DFT results

Compound; System; Method; Remark; Result
low-cristobalite SiO2 (101) facet carrying trimethylsilyloxy groups at 2.4/nm² and OH at 2.4/nm²; "C atom (in a molecule with no bond to the surface; bonded to O and 2 C; one of 2 alike) of intact adsorbed acetylacetone (enol), θ = 0.61 nm⁻²"; HSE06 ΔSCF on r2SCAN+rVV10 geometries; "not checked against measurements; one of several forms of this termination; at best metastable, as a reacted form is lower"; C 1s photoelectron peak shift on the binding-energy scale, measured from C bonded to O and 2 C in Hacac vapour with heavy neighbours 1.25, 1.43 and 1.50 Å away -0.45 eV
HNMe2 adsorbed on Ge(100)-(2×1), with one H on each dimer atom; coverage 0.78 per nm², intact; RPBE-D3//r2SCAN+rVV10; not checked against measurements; adsorption energy (negative if bound) -0.29 eV
chlorine-covered silicon (001) 2×1 surface; neutral N atom on Si's site, in-plane supercell area 2.36 nm²; rev-vdW-DF2//r2SCAN+rVV10; r2SCAN+rVV10 missed its lab check; segregation energy from the ninth atomic layer to the top atomic layer, with that site's Cl gone to the gas as ½ Cl2 (negative if favourable) 0.16 eV
isolated Mo adatom on Co(0001) under 3% biaxial compressive strain; -; RPBE; -; "shortest distance to an Co atom at the transition state of the lowest-barrier hop 2.19 Å; adatom height at the transition state of the easiest hop, relative to the clean surface's outermost atom 1.72 Å; net atomic charge from Bader analysis at the saddle of the easiest hop 0.37 e; absolute Hirshfeld spin moment of the adatom at the saddle point of the easiest hop 1.07 Bohr magnetons"